DFT results

Compound; Symmetry; Method; Remark; E_form [eV atom⁻¹]
Al2Cu2S3Te; No. 5; DFT (LDA); -; -0.8
MAX-phase SnHf2N; -; DFT-r2SCAN; -; -1.1
SrCdO2 (strontium cadmium oxide); No. 123; RPA@r2SCAN; -; -2.1
Zr2SiPTe2; No. 115; r2SCAN-L; doubtful: it includes the strain energy of another functional's geometry; -0.9
barium iron tantalate (Ba2FeTaO6); No. 225; LAK; "not the ground state; doubtful: it includes the strain energy of another functional's geometry"; -3.0
HfSc3Pd2Au6 intermetallic; No. 107; vdW-DF-cx; doubtful: it includes the strain energy of another functional's geometry; -0.8
LaAgAs (lanthanum silver arsenide); No. 187; RPA@r2SCAN; doubtful: it includes the strain energy of another functional's geometry; -0.8
Sc3AsS2Se4; No. 8; MACE-MPA-0+D3(BJ) (machine-learned potential); -; -1.4
CdK2GeS4; No. 82; r2SCAN+SOC; -; -1.0
Zr2RuRh intermetallic; No. 225; DFT-r2SCAN; -; -0.8
AlIn2BN4; No. 38; mBEEF; -; -0.3
K3LuTa2O8 (potassium lutetium tantalum oxide); No. 164; DFT-r2SCAN; -; -2.9
BaSrPd2Al4; Amm2; PET-OMAD-S (machine-learned potential); -; -0.6
LiLaSrSSe2; No. 63; DFT-HSE06; -; -2.1
CdZn4Te5 (cadmium zinc telluride); No. 156; DFT (LDA); doubtful: it includes the strain energy of another functional's geometry; -0.4
Cd2ZnC3N6; No. 12; DFT-r2SCAN; -; -0.1
TaFeRh2; P4/mmm; RPA@PBEsol; doubtful: it includes the strain energy of another functional's geometry; -0.4
Ta2SiC; No. 194; SevenNet-0 (machine-learned potential); -; -0.6
antiperovskite Mg3NSb; -; DFT (LDA); -; -0.7
CuSi2 (copper silicide); No. 225; OFR2; -; 0.2
In2CdGeN4; No. 121; PET-OMat-S (machine-learned potential); -; 0.0
GaAl4P5 (gallium aluminum phosphide); No. 44; r2SCAN+D4; -; -0.7
InGa3As4 (indium gallium arsenide); No. 160; rSCAN; doubtful: it includes the strain energy of another functional's geometry; -0.4
Hf2TaNbN4; P3m1; r2SCAN+rVV10; -; -1.7